Crystal  Space group  Case  Functional  Remark  Result
single Cl-for-O substitution in an amorphous oxide with cation composition In:Ga:Zn = 2:3:1  -  at an O site originally bonded to Ga at 1.88 Å, Ga at 2.02 Å, Zn at 2.12 Å, In at 2.22 Å  DD-PBE0  a learned potential made the glass; not checked against measurements; one site in one model; one of its charges may have a lower form; includes a lasting rearrangement of the glass  (1+/1−) charge transition level below the CBM -0.41 eV
In on Al's site near the interface of Al2O3 on As-terminated In0.5Ga0.5As(001)  -  0.2 Å into the amorphous Al2O3 from interface 1, the upper As-terminated (001) face of In0.5Ga0.5As against Al2O3, at a site bonded to 1 As + 4 O  r²SCAN  one site in one model; shallow levels aren't counted; includes a wider rearrangement of the stack  stable charge from the valence band maximum to the conduction band minimum of In0.5Ga0.5As 0.00 e
hexagonal La2O3  P-3m1  O_i–Hf_La pair, in its lowest form at each charge  HSEsol  not checked against measurements  P_min (q = +1, E_F at VBM), lowest principal value of the elastic dipole tensor P_ij (P > 0 for expansion) -4.0 eV; middle eigenvalue of the elastic dipole tensor, charge state +1, E_F at the valence band maximum (positive for lattice expansion) -0.9 eV; maximum eigenvalue of the elastic dipole tensor P_ij for q = +1 and E_F = E_VBM (positive = expansive) 8.7 eV
amorphous SiO2 with 4.1 F per nm²  -  Hf atom (bonded to 4 O, and to O of the surface) of intact adsorbed Hf(OMe)4, coverage 0.69 per nm²  r2SCAN on r2SCAN+rVV10 geometries  one small patch, and a learned potential made the glass; the surface is metastable, as it has a lower form; at best metastable, as a reacted form is lower  ground-state partial charge on Hf from Bader analysis 2.59 e; final-state partial charge on Hf from Bader analysis, including the charge of the core hole 2.75 e; change in adsorbate Bader electron population from the ground state to the core-hole state (overestimates electron transfer) 0.14
amorphous form of In2O3  -  108 O atoms, defect-free, quenched sample 7  HSE06 on r2SCAN geometries  such values missed their lab check; a learned potential made the glass  average magnitude of the ¹⁷O quadrupole coupling constant C_Q over all O atoms 3.36 MHz; mean oxygen-17 quadrupolar coupling magnitude C_Q for the 44 atoms with 3 metal nearest neighbours 4.75 MHz; mean oxygen-17 quadrupolar coupling magnitude C_Q for the 64 atoms with 4 metal nearest neighbours 2.40 MHz
MoN  Pnma  C migration by the interstitial mechanism, at rest C takes a site of N and pushes that atom out, at the highest saddle for diffusion within the (100) plane, C next to 2 N  r²SCAN  rough, from a coarse k-mesh  defect relaxation volume 10.3 Å³
interstitial H in amorphous In-Ga-Sn oxide (In:Ga:Sn = 4:1:1)  -  155-atom sample no. 3  HSE  a learned potential made the glass; not checked against measurements; the RPA puts such levels lower in energy  (+1/-1) transition level below the conduction band minimum (most stable site for each charge state, hydride only for charge -1) -1.37 eV; +1/-1 transition level depth below the conduction band edge, from the global-minimum site of each charge state -0.67 eV
protolytic elimination of HCl from SiH2Cl2 + PH3 to form PH2SiH2Cl in the gas phase  -  -  ωB97X-D3(BJ)  -  reacting Si-Cl bond length in reactant 1 2.04 Å; Mayer bond order of the reacting Si-Cl bond in the first reactant 1.18; Si partial charge in the first reactant (Hirshfeld scheme) 0.35 e; second reactant's reacting H–P bond length 1.42 Å; MBO(H–P) for the reacting bond in the second reactant 0.98
WC  P-6m2  cadmium diffusion via vacancies, on W's site, paired with a vacancy of W  r²SCAN  -  Bader charge on Cd at the saddle point 0.61 e; Cd magnetic moment at the saddle point 0 μ_B; relaxation volume ΔV_rel at the transition state 3.2 Å³; closest Cd-C contact in the saddle-point configuration 2.17 Å; closest Cd-W contact in the saddle-point configuration 2.54 Å
α-Al2O3  R-3c  Y_Al–F_O pair, charge 0, spin 1/2, about C1 symmetry, nucleus: Al with 6 O at 1.77 to 2.00 Å, 3.6 Å from the atom with the most spin  DD-PBE0 on HSE06 geometries  this charge is never the stable one  quadrupole coupling constant C_Q(²⁷Al) -7.96 MHz; net spin within the atom's Voronoi cell 0.006 electrons
amorphous Ga-Zn oxide (Ga:Zn = 1:2)  -  Ga atom (bonded to 4 O; 3.38 Å from the defect) at an O vacancy holding two H (charge 0; as two H on metals; the missing O was bonded to 2 Ga and 1 Zn; nearest metals Zn at 1.7 Å, Ga at 2.3 Å, Ga at 2.3 Å, Zn at 3.4 Å and Ga at 3.4 Å)  r²SCAN  not checked against measurements; a learned potential made the glass; with the core hole its sign may differ  Ga 1s binding energy shift in the initial-state approximation, relative to the Ga mean in the pristine film -0.08 eV; ΔE_B(Ga 1s, initial state) with respect to the same site in the defect-free cell 0.15 eV
amorphous Ga-Zn-O with Ga:Zn = 1:1  -  O atom (bonded to 2 Ga and 1 Zn; 3.23 Å from the defect) at interstitial H (charge -1; as a hydroxyl; nearest metals Zn at 2.2 Å, Zn at 2.4 Å, Ga at 2.5 Å, Ga at 3.0 Å and Ga at 3.0 Å)  HSE06 on r2SCAN geometries  such values missed their lab check; a learned potential made the glass; metals trap two of the electrons; includes a lasting rearrangement of the glass  oxygen-17 quadrupolar coupling C_Q 4.91 MHz
individual Al atom on the (110) surface of Ag  -  -  r2SCAN+rVV10  -  nearest-neighbor Ag distance at the saddle point of the minimum-barrier hop 2.48 Å; elevation above the unadsorbed surface's outermost atom at the activated state of the easiest hop 1.03 Å; Bader charge at the transition state of the lowest-barrier hop 0.96 e; Hirshfeld spin moment (absolute value) of the diffusing adatom at the top of the lowest hopping barrier 0.00 μ_B
second TS of Si-N bond scission by H3PO4 in aqueous solution (Si(NH2)3-NH2 cluster model of silicon nitride)  -  2 further explicit waters, etchant at 1 mol/L, associative path; at this point: Si-N breaks  B3LYP-D4/C-PCM  -  Si–N(leaving group) distance 2.985 Å; magnitude of the imaginary frequency ν‡ 98 cm⁻¹
amorphous In-Ga-O with In:Ga = 1:1  -  Ga atom (bonded to 4 O; 3.51 Å from the defect) at an O vacancy holding two H (charge +2; as one H on metal and a hydroxyl; the missing O was bonded to 3 Ga; nearest metals Ga at 1.9 Å, Ga at 2.0 Å, Ga at 2.4 Å, In at 3.3 Å and Ga at 3.3 Å)  HSE06 on r2SCAN geometries  such values missed their lab check; a learned potential made the glass  ⁷¹Ga quadrupolar coupling constant C_Q 13.5 MHz
wurtzite AlN  P63mc  B on Al's site next to interstitial H, net spin 1 μB at charge 0 and 0 μB at charge -1, in a metastable form at charge -1  HISS  one charge is never the lowest (negative U); such values missed their lab check  PL band width W(0 K) for hole capture by the -1 state 0.80 eV
adsorbed pyridine on a clean NiO(100) surface  -  coverage 0.73 per nm², intact  RPBE-D3//r2SCAN+rVV10  not checked against measurements; no Hubbard U  E_ad (negative values indicate attraction to the surface) -1.15 eV
reaction Ni(CH2CHCH2)(Cp)* → Ni(Cp)* + CH2CHCH2* on Ni-terminated δ-Ni2Si(100) (axes b < a < c) precovered with 4.8 I per nm²  -  1.05 nm² cell  harmonic transition-state theory on r2SCAN+rVV10//rev-vdW-DF2  the same calculation in rev-vdW-DF2 missed its lab check on clean surfaces' barriers; a lower path may have been missed; DFT didn't follow the whole path; may be too fast, as any rise to the separated fragments isn't counted  decadic logarithm of the forward rate coefficient in s⁻¹ at 200 °C 2.1; decadic logarithm of the forward rate coefficient in s⁻¹ at 300 °C 3.8; decadic logarithm of the forward rate coefficient in s⁻¹ at 400 °C 5.0; log10 of the reactive sticking coefficient at 300 °C, neglecting site blocking by the layer -5.7
clean β-Si3N4(0001) surface  -  F atom (bonded to C; one of 2 alike) of intact adsorbed CHF3, coverage 0.67 per nm²  r2SCAN ΔSCF on r2SCAN+rVV10 geometries  its lab check passed, but had no case like this; the surface is metastable, as it has a lower form; at best metastable, as a reacted form is lower; less sure, as electrons probably drifted into a level that the hole pulls down  F 1s core-level binding energy (CLBE, from the surface's pre-adsorption vacuum level, aligned to one measured peak) 695.09 eV
near-interface C interstitial in nitrided SiO2/4H-SiC on the polar faces  -  5.6 Å into the amorphous SiO2 from interface 1, the Si face, (0001), of 4H-SiC against nitrided SiO2, bonded to 1 O + 1 Si at charge +2, bonded to 1 O + 2 Si at charge -1  TASK  one site in one model; shallow levels aren't counted; includes a wider rearrangement of the stack  lowest-energy charge state throughout the 4H-SiC gap 0.00 e
substitutional Si replacing one N atom at a depth of 2.1 Å beneath the TiN(100) surface  -  -  RPBE on rescaled rev-vdW-DF2 geometries  the same calculation in rev-vdW-DF2 missed its lab check on pure metals; reference state: run without spin, though it may be magnetic  energy of the impurity at this site relative to the same kind of site 4.3 Å deep (negative means more stable here) -0.23 eV
supported Mn6 cluster on the bare (10-10) facet of ZnO in the wurtzite (B4) structure  -  lowest flat-lying form  r2SCAN+rVV10  the flat form isn't level  shortest Mn-Mn distance in the cluster 2.59 Å; min. distance to a surface oxygen atom 1.93 Å; total Bader charge of the cluster 2.55 e; total Hirshfeld spin moment of the cluster 0.4 μ_B; binding energy of the cluster to the surface, relative to the free cluster in the same frozen geometry (positive if bound) 10.29 eV
rutile cell of 16 TiO2 formula units in which 1 Bi and 1 Ta occupy Ti sites  -  lowest arrangement found, stress-free, space group P1  r2SCAN+rVV10  not checked against measurements; the rutile cell can't hold a distortion that may lower it  effective number of nearest neighbors around Bi 6; maximum displacement d_max of Bi from its ideal site 0.01 Å; average length of the bonds to tantalum 1.984 Å; shortest bond distance involving tantalum 1.945 Å; effective number of nearest neighbors around Ta 6; maximum displacement d_max of Ta from its ideal site 0.05 Å
GaN  -  Li_Ga–As_N pair, charge -1, spin 1/2, about C3v symmetry, nucleus: N with 3 Ga at 1.89 to 1.90 Å and 1 Li at 1.96 Å, 3.05 Å from the atom with the most spin, mean of 3 alike  r2SCAN on HSE06 geometries  in a test radical the isotropic part was over 25% off the all-electron value  ¹⁴N isotropic hyperfine coupling constant 16.1 MHz; ¹⁴N anisotropic hyperfine constant b (A∥ = a + 2b) 4.93 MHz
reconstructed clean β-Ga2O3(010) surface after adsorption of 10.2 HCl molecules per nm²  -  1.37 nm² cell  r2SCAN+rVV10  a rebuilt layer, which a real surface needn't reach; from a provisional projection  ⟨ICOHP⟩ of intact O–Ga backbonds, after modification, surface O with 1 added H -5.17 eV
pristine Mo(100) after an uptake of 7.6 Cl atoms nm⁻²  -  recoil ejection of MoCl from the surface, kick along the outward normal to the group MoCl as a whole with ligands that it shared with its neighbours, which has 9 Mo-Mo, 1 Mo-Cl and 1 Cl-Mo bonds to the surface and whose Mo lies 2.03 Å below the highest atom, 0.79 nm² cell at 0 K  RPBE on r2SCAN geometries  the same calculation in r2SCAN missed its lab check on differences between elements' cohesive energies  neutral MoCl removal energy at frozen geometry 6.80 eV
[Bi(C2H3N3)2(H2O)6]³⁺(aq)  -  square antiprismatic, singlet, ligand bound by 2 ring N, protonated at ring N ×2; ligand, in any protonation state: 1,2,4-triazole  ωB97M-V/SMD//B3LYP-D4 with no outer waters  -  highest occupied orbital eigenvalue ε_H -10.732 eV; lowest virtual orbital energy ε_L (possibly a diffuse state) 0.422 eV; continuum solvation free energy ΔG_solv -1558.1 kJ/mol; dipole moment about the center of mass 3.15 D
isolated Rh adatom at the A step of stepped Ni(111) (square microfacet)  -  -  transition-state theory on r2SCAN+rVV10 with RPBE's prefactor  this method missed its lab check on barriers  single-path rate of adatom descent at the step via the hopping mechanism at 25 °C 1.6 s⁻¹; single-path rate of adatom descent at the step via the hopping mechanism at 100 °C 430 s⁻¹; single-path rate of adatom descent at the step via the hopping mechanism at 250 °C 260000 s⁻¹; single-path rate of adatom descent at the step via the hopping mechanism at 400 °C 8.9e+06 s⁻¹
vdW bilayer of Al2Se3 with α-In2Se3-type layers stacked AcBbA BcCaB and their four-coordinate sides in contact  -  sites lettered from the bottom, anions in capitals  optB86b-vdW  not checked against measurements  ΔV (top vacuum − bottom vacuum) 4.2 mV; rigid-layer shear mode frequency 13.2 cm⁻¹; LB mode frequency (rigid-layer approximation) 26.0 cm⁻¹; avg. ESP at upper-layer atoms minus avg. ESP at lower-layer atoms 1.5 mV
Re_5 on clean TiC(100)  -  unreacted with the surface  r2SCAN+rVV10  this method missed its lab check  energy difference between heaped or upright and flat-lying structures (former minus latter) -0.03 eV
ScAl2  Fd-3m  freestanding 0.62-nm-thick (110)-oriented thin film, 5 atomic layers, both faces Al-terminated  PBEsol on rescaled r2SCAN geometries  this method missed its lab check on elements' work functions  workfunction ϕ 4.52 eV
ferroelectric Pca2_1 ZrO2(111) film sandwiched between Ru(0001) electrodes under short-circuit conditions  -  6 cation planes thick, hcp Ru strained to fit the film, abrupt single-domain model, polarization counted from cubic fluorite, with 1 O added for each outermost cation at its top interface  RPBE on r2SCAN+rVV10 geometries  not checked against measurements; such voltages were far off in lab checks, mostly with the wrong sign  top-minus-bottom electron barrier asymmetry at D = 0, expressed as a voltage 0.45 V